Calculated properties

[DFT (r2SCAN)] La2CuAs3O in Pnma, No. 62: heat of formation = -1.66 eV/atom
[r2SCAN + spin-orbit coupling] C2H10K4N2OPbSe4 in P-1: hole-band spin splitting = 0.00 meV, valence-band spin-splitting coefficient α = 0.00 eV Å, conduction-band spin splitting = 0.00 meV, k-linear conduction-band spin-splitting coefficient = 0.00 eV Å
[r2SCAN+rVV10] Ba6S5F in C2/m: per-atom electron population of the occupied Ba(5p) states = 6.0, centroid of the occupied Ba 5p PDOS (E_F = 0) = -14.51 eV, per-atom electron population of the occupied S(3p) states = 5.3, centroid of the occupied S 3p PDOS (E_F = 0) = -3.78 eV, per-atom electron population of the occupied F(2p) states = 5.8, centroid of the occupied F 2p PDOS (E_F = 0) = -6.81 eV
[DFT (r2SCAN)] ordered BeSn0.5Si0.5P2 in I-4, No. 82: ratio of bulk modulus to shear modulus = 1.39, v_l = 7.25 km/s, transverse elastic wave velocity v_t = 4.39 km/s, Debye-averaged speed of sound = 4.86 km/s, Debye temperature (Θ_D) = 549 K, κ_min = 1.3 W m⁻¹ K⁻¹
[DFT (r2SCAN)] GdCu3(OH)6Cl3 in P-3m1, No. 164: VB1–VB2 splitting in the spin channel of the VBM = 0.00 eV
[DFT (r2SCAN)] Y5GeSe4 in I4/m (remark: metallic, and in good metals electrons carry most of the heat): ratio of bulk modulus to shear modulus = 1.67, v_l = 5.00 km/s, transverse elastic wave velocity v_t = 2.88 km/s, Debye-averaged speed of sound = 3.20 km/s, Debye temperature (Θ_D) = 329 K, κ_min = 0.71 W m⁻¹ K⁻¹
[DFT (r2SCAN)] NbNiIrGa in I-4m2, No. 119: total magnetic moment per atom = 0.25 μB/atom
[DFT (r2SCAN)] Hf3Zr2Pt2 in C2/m, No. 12: computed energy band gap = 0.00 eV
[r2SCAN shifted to the HSE06 gap] AgCrSnS3 in Cmcm, No. 63: index of refraction along a at a wavelength of 589 nm = 2.79, refractive index at 589 nm for light polarized along b = 3.58, c-axis refractive index at 589 nm = 3.52
[DFT (r2SCAN)] Pt4InSn12 in Im-3, No. 204: shear modulus = 16.5 GPa, Young's modulus E = 46.3 GPa, Poisson's ratio (μ) = 0.40, calculated density = 9.00 g/cc, bulk modulus = 81.2 GPa, universal anisotropy factor A_U = 2.1
[r2SCAN+rVV10] Sr3ScAs3 in Cmce, No. 64: computed E_g^dir = 1.52 eV
[DFT (r2SCAN)] tetragonal tungsten bronze Ba3Nb5O15: Ba 5d projected DOS at the Fermi level (states/eV per Ba atom) = 0.010, Nb 4d projected DOS at the Fermi level (states/eV per Nb atom) = 0.45, O 2p projected DOS at the Fermi level (states/eV per O atom) = 0.015